First-principles data

Si(100)-(2×1)-H with singly H-terminated dimer atoms, reaction Si-H* + SiH2I2 → Si-SiH2I* + HI (ligand exchange on a hydrogen-ended surface), 1.18 nm² cell
functional: transition-state theory on HSE06-D3(BJ)//r2SCAN+rVV10
remark: not checked against measurements
log₁₀ of the first-order rate constant for reaction from the adsorbed state, in s⁻¹, at 300 °C: 0.7
log₁₀ of the first-order rate constant for reaction from the adsorbed state, in s⁻¹, at 400 °C: 2.5

hydroxylated low-cristobalite SiO2(101) with 4.9 non-geminal silanols per nm², etch step (*O)2(*S)SiF + HF(g) + H2O(g) → (*O)(*S)SiF2 + *OH + H2O(g) (HF breaking the Si-O back bond, with H2O as the proton's relay; S in place of one of the site's O neighbours), 1.63 nm² cell
functional: transition-state theory on rev-vdW-DF2//r2SCAN+rVV10
remark: r2SCAN+rVV10 missed its lab check on barriers; the products lie above the transition state
log10 of the first-order rate constant in s⁻¹ for reaction of the adsorbed reactant at 25 °C: -8.7
log10 of the first-order rate constant in s⁻¹ for reaction of the adsorbed reactant at 250 °C: -0.1
log10 of the first-order rate constant in s⁻¹ for reaction of the adsorbed reactant at 600 °C: 4.5

unpassivated, adsorbate-free Si(001) surface, 2×1, reaction SiHCl3(g) → SiCl3* + H* (dissociative adsorption) at neighbouring atoms of two dimers in one row (bare Ge and bare Ge), 2.36 nm² cell
functional: transition-state theory on rev-vdW-DF2//r2SCAN+rVV10
remark: r2SCAN+rVV10 missed its lab check on barriers; a state with two lone dangling bonds may have a lower, spin-polarized form
log₁₀ of the first-order rate constant for reaction from the adsorbed state, in s⁻¹, at 800 °C: 9.9
log₁₀ of the first-order rate constant for reaction from the adsorbed state, in s⁻¹, at 1000 °C: 10.2

monoclinic HfO2(-111) with hydroxyl coverages of 2.3 OH/nm² (terminal) and 2.3 OH/nm² (bridging), reaction O-H* + AlMe3 → O-AlMe2* + CH4 (first ligand exchange), 1.31 nm² cell
functional: transition-state theory on HSE06-D3(BJ)//r2SCAN+rVV10
remark: r2SCAN+rVV10 missed its lab check on barriers
log₁₀ of the first-order rate constant for reaction from the adsorbed state, in s⁻¹, at 100 °C: 6.5
log₁₀ of the first-order rate constant for reaction from the adsorbed state, in s⁻¹, at 200 °C: 8.0
log₁₀ of the first-order rate constant for reaction from the adsorbed state, in s⁻¹, at 300 °C: 8.9
log₁₀ of the first-order rate constant for reaction from the adsorbed state, in s⁻¹, at 400 °C: 9.6

otherwise clean (2×4)-reconstructed (001) surface of GaP with mixed dimers, reaction C2H5* → H* + C2H4(g) (β-hydride elimination; the group's β H atom goes to a surface P atom that is bonded to its site) at the two atoms of one dimer (Ga-C2H5 and bare P), 2.36 nm² cell
functional: transition-state theory on rev-vdW-DF2//r2SCAN+rVV10
remark: not checked against measurements
log10 of the rate constant in s⁻¹ at 400 °C: 5.8
log10 of the rate constant in s⁻¹ at 550 °C: 7.1
log10 of the rate constant in s⁻¹ at 700 °C: 8.0

NH2/NH-terminated β-Si3N4(0001) (6.0 NH2 nm⁻², 6.0 NH nm⁻²), reaction N-MoF5* + NH3 → N-MoF4(NH2)* + HF (co-reactant's ligand exchange; following N-H* + MoF6 → N-MoF5* + HF; the grafted Mo is bonded to one N of the surface; one surface proton has also moved), 1.50 nm² cell
functional: transition-state theory on rev-vdW-DF2//r2SCAN+rVV10
remark: r2SCAN+rVV10 missed its lab check on barriers; the products lie above the transition state; the saddle may be that of another motion
log₁₀ of the first-order rate constant for reaction from the adsorbed state, in s⁻¹, at 300 °C: 4.9
log₁₀ of the first-order rate constant for reaction from the adsorbed state, in s⁻¹, at 400 °C: 5.7

4H-SiC(000-1) that is otherwise covered with H, reaction Cl* + H* → HCl(g) (recombinative desorption) at two neighbouring top atoms (C-Cl and C-H), 0.98 nm² cell
functional: transition-state theory on HSE06-D3(BJ)//r2SCAN+rVV10
remark: r2SCAN+rVV10 missed its lab check on barriers; its electronic state is in doubt; the products lie above the transition state; the saddle may be that of another motion
log10 of the rate constant in s⁻¹ at 1100 °C: 3.1
log10 of the rate constant in s⁻¹ at 1350 °C: 5.1
log10 of the rate constant in s⁻¹ at 1600 °C: 6.6